Compound & Space group & Case & Functional & Remark & Result \\
\hline
Sc3PtAl3Ge2 & P-62m & - & PBEsol with spin–orbit coupling & - & superconducting gap Δ 0.18 meV; spread in the pairing gap Δ 88 %; London length λ_L 79 nm; ξ 270 nm; phonon-enhanced Sommerfeld coefficient 16 mJ/(K² mol of formula units); spin-summed Fermi-level DOS 0.50 per eV per atom \\
Bi1 La1 O3 & R3c & - & r²SCAN & - & maximum Pockels coefficient r_max 12.2 pm/V; largest EO figure of merit n³r 139 pm/V; highest n³r normalized by the relative permittivity in the field direction 6.24 pm/V \\
α-Co2P2O7 & P21/c & at 600 K & r2SCAN+U & - & 50% quantile of the κ_L-weighted phonon frequency distribution 60 cm-1; 90% quantile of the κ_L-weighted phonon frequency distribution 235 cm-1 \\
Ga2 Ge1 O5 & Cmcm & T/K = 300 & r²SCAN & - & lattice thermal conductivity κ_L in the a direction 3.9 W/mK; LTC along the b-axis 4.3 W/mK; LTC along the c-axis 4.9 W/mK \\
Au1 S2 V1 & P6_3/mmc & - & r²SCAN & - & first moment of the normalized phonon density of states 255 cm-1; Θ_D from the first moment of the phonon DOS 489 K; maximum phonon gap 0 cm-1; E_ZPE 47.4 meV/atom; mass-specific isochoric heat capacity at 298 K 0.275 J g⁻¹ K⁻¹ \\
F6 In1 Pt1 & P-1 & - & r2SCAN and HSE06 & - & high-frequency dielectric constant 2.69; ε_ionic 3.07; index of refraction 1.64; optical birefringence 0.073; reflectance in the transparent region below the gap 0.059; electronic contribution to the polarizability 9.53 Å³ per formula unit \\
Li5 Nb1 O5 & C2/c & holes & r2SCAN with spin–orbit coupling & - & S (600 K, doping 1e+18 cm⁻³) 829 μV K⁻¹; S (600 K, doping 1e+19 cm⁻³) 630 μV K⁻¹; S (600 K, doping 1e+20 cm⁻³) 432 μV K⁻¹; S (600 K, doping 1e+21 cm⁻³) 234 μV K⁻¹ \\
B2 Ge1 Mg1 O6 & R-3 & - & r²SCAN & - & electron polaron coupling constant α 2.82; polaron binding energy for electrons 254 meV; electron polaron mass 2.1 m₀; Fröhlich coupling constant α for holes 3.82; polaron binding energy E_p (holes) 354 meV; polaronic hole mass 6.2 m₀ \\
Ag1 P1 Sr1 & P6_3/mmc & XPS Ag 3d signal, reference: silver, in space group 225 & r²SCAN & - & electron binding energy with the valence band edge E_v taken as zero 369.40 eV; core-level shift 1.10 eV; ΔBE (initial-state contribution) 0.69 eV; screening contribution to ΔE_B 0.42 eV \\
lanthanum metaborate & C2/c & T/K = 600 & r²SCAN & - & lattice thermal conductivity along the a axis within a single 100 nm grain 3.9 W/mK; grain-interior phonon thermal conductivity parallel to b at 100 nm grain size 1.7 W/mK; lattice thermal conductivity κ_L of an individual 100 nm crystallite along the c axis 1.5 W/mK \\
Ru3 Ta1 & P-6m2 & - & r²SCAN & - & unscreened plasma frequency 6.2 eV; r.m.s. band velocity at the Fermi level 0.48 ×10⁶ m/s; ω_log 9.7 meV; root-mean-square phonon energy ħω_2 weighted by electron–phonon coupling 15 meV; electron-phonon coupling constant λ times mean square phonon energy 260 meV²; phonon energy at which the cumulative electron-phonon coupling λ(ω) reaches half its total 12 meV \\
Al2 Au1 Cu1 O4 & P-6m2 & - & r2SCAN with spin–orbit coupling & The undoped crystal's own electrons and holes change the coefficient by 10 μV/K or more up to 10¹⁸ per cm³ at 900 K, and the second set's often at heavier doping and lower temperature too. Those values hang on the gap, and on giving electrons and holes the same relaxation time. r2SCAN usually makes a gap too narrow. HSE06 gives these bands a gap of 2.11 eV & S_a (undoped, 900 K) 458 μV K⁻¹; Seebeck coefficient S_c of the undoped material at 900 K -809 μV K⁻¹ \\